First-principles data

With r²SCAN, we obtain for a substrate-free layer, 1.24 nm thick, parallel to the (111) plane of titanium disilicide (TiSi2) in Fddd, No. 70 (a<b<c axis convention, 20 atomic layers, both sides ending in Si with the cut 0.28 Å above the next Si layer, ordered layer of adsorbed H (4.4 atoms/nm²) on the top surface, evaluated at 300 K for current along [1-10], by projection on atomic spheres) a ballistic conductance projected onto layer 12 from the top (Si), normalised to the total of 1.3 %, a ballistic conductance projected onto layer 13 from the top (Si), normalised to the total of 1.6 %, a ballistic conductance projected onto layer 14 from the top (Si), normalised to the total of 1.2 %, a ballistic conductance projected onto layer 15 from the top (Si), normalised to the total of 1.4 %, a ballistic conductance projected onto layer 16 from the top (Ti), normalised to the total of 15.2 % and a ballistic conductance projected onto layer 17 from the top (Ti), normalised to the total of 14.7 %.
Calculations on an O atom (neighbours Ga at 1.83 Å (which has 4 O), Zn at 1.98 Å (4 O), Zn at 1.99 Å (4 O), In at 2.35 Å (6 O); 3.59 Å from the defect) at an O vacancy holding one H (charge 0; as H on metal; the missing O was bonded to 1 Ga and 2 Zn; nearest metals Zn at 1.6 Å, Zn at 1.8 Å, Ga at 2.2 Å, Zn at 3.3 Å and Ga at 3.3 Å) in amorphous InGaZnO4 of low density (5.53 g/cm³) with r²SCAN (remark: a learned potential made the glass; this form is never the stable one in HSE06) yield a s-projected atomic spin population (PAW sphere) of 0.005 electrons and a np↑ − np↓ within the atomic PAW sphere of 0.039 electrons.
Calculations on an O atom (bonded to 3 In and 1 Zn; 3.51 Å from the defect) at interstitial H (charge -1; as H on metal; nearest metals In at 1.9 Å, In at 2.0 Å, Zn at 2.7 Å, In at 2.9 Å and In at 3.5 Å) in indium zinc oxide (amorphous, 5 In per 1 Zn) with r²SCAN (remark: not checked against measurements; a learned potential made the glass; usually not the lowest form at this charge; includes a lasting rearrangement of the glass; without the cell's charged background, about 0.2 eV higher per unit of positive charge; with the core hole its sign may differ) yield an O 1s BE shift (initial state only) vs. mean O BE of the defect-free film of -0.02 eV and an O 1s BE shift (initial state only, same atom, defective minus pristine) of 0.04 eV.
Calculations on interstitial H near the SiO2/4H-SiC interfaces on both polar faces (model 3) (0.1 Å into the amorphous SiO2 from interface 2, the C face, (000-1), of 4H-SiC against SiO2, bonded to 1 C at charge +1, bonded to 1 Si at charge -1) with TASK (remark: one site in one model; its depth differs with its charge; the same calculation in HSE06 missed its lab check) yield an effective electron correlation energy, U_eff, of the defect in charge state 0 of -2.22 eV.
With GGA-PBEsol, we obtain for planar-constrained hexagonal h-GaN with 16.7% of the cations replaced by Mg and 16.7% by Zr (film constrained in plane to the (0001) net of the wurtzite phase, equibiaxial strain 0%, alloy modeled by one Ga32Mg8Zr8N48 SQS) (remark: not checked against measurements) a ΔE relative to the wurtzite film of 314.1 meV per formula unit.
Calculations on a Si dangling bond (backed by two Si and one O) with added O near the interface of HfO2/SiO2 on Si(001) (0.6 Å beneath the top (001) surface of Si in contact with SiO2, interface 1) with r²SCAN (remark: one site in one model; the site was built around H, so may be tight; a lower structure may be missing; not checked against measurements) yield an energy gain on capture of a free O atom (positive if bound) without change of the charge state 0 of 5.70 eV.
With r²SCAN, we obtain for N bound to a monovacancy in gold (Au) in Fm-3m, No. 225 (N adjacent to 3 Au) (remark: rough, from a coarse k-mesh) a relaxation volume ΔV_rel of -1.1 Å³.
With collision-limit rate theory on PBE0-D3(BJ)//ωB97X-D3(BJ), we obtain for the gas-phase protolysis InF3 + CH3CH2OH → In(CH3CH2O)F2 + HF (remark: the same calculation in ωB97M-V missed its lab check on rates; no saddle was found, and the real rate may be far lower; the pair may be trapped as a complex) a log10 rate constant (upper bound, cm3 molecule-1 s-1, 100 °C, high-P limit) of -12.1, a log10 rate constant (upper bound, cm3 molecule-1 s-1, 200 °C, high-P limit) of -11.6, a log10 rate constant (upper bound, cm3 molecule-1 s-1, 300 °C, high-P limit) of -11.4 and a log10 rate constant (upper bound, cm3 molecule-1 s-1, 400 °C, high-P limit) of -11.2.
Calculations on AlH3(N(CH3)3) adsorption on Al/Ru-terminated RuAl(110) with optB88-vdW//rev-vdW-DF2 (remark: the same calculation in rev-vdW-DF2 missed its lab check) yield an Ead (negative = bound) of -3.58 eV and a formation energy relative to Al(s), CH4(g), NH3(g) and H2(g) of -1.19 eV.
With r²SCAN+rVV10, we obtain for one N2 molecule in As2Se3 glass (energetically preferred site in one glass model, centered 3.27 Å from the nearest atom of the unperturbed network, closest approach N–Se at 3.38 Å, guest at rest) (remark: a learned potential made the glass) a net AIM charge on the molecule of -0.05 e, a molecular bond length of 1.113 Å, a maximum displacement d_max of any glass atom of 0.34 Å and a strain energy stored in the glass of 0.05 eV.
With DD-PBE0 on HSE06 geometries, we obtain for a Hf dopant on an Al site next to a Ge dopant on an Al site in aluminum nitride (AlN) (charge +1, spin 1/2, about C1 symmetry, nucleus: N with 3 Al at 1.89 to 1.92 Å and 1 Ge at 1.91 Å, 1.91 Å from the atom with the most spin) (remark: this charge is never the stable one) an a_iso(¹⁴N) of 45.8 MHz, a nitrogen-14 anisotropic hyperfine parameter (A∥ − a)/2 of 4.61 MHz, a ¹⁴N nuclear quadrupole coupling constant of 1.78 MHz and a local spin population from Voronoi analysis of 0.102 electrons.
Calculations on interstitial O paired with Cu substituting for Mo in molybdenum (Mo) in Im-3m, No. 229 (supercell of 108 sites, d_pair = 1.96 Å, no host neighbors in common, CN(O–Mo) = 5) with r²SCAN yield a minimum O-Mo distance of 1.97 Å.